DFT results

## bare, distorted (100) surface of cubic TaN, surface Ta atom (bonded to 5 N, and to N of the adsorbate; 0.5 Å below the adsorbate-free surface's top heavy atom; one of 3 alike) beside intact adsorbed benzotriazole, coverage 0.65 per nm²
RPBE ΔSCF on r²SCAN+rVV10 geometries results
remark: its lab check passed, but had no case like this; the thin slab distorts; the surface is metastable, as it has a lower form; the slab is probably too thin, so it may be 0.4 eV off
XPS chemical shift of Ta 4f7/2 from the substrate component: -0.14 eV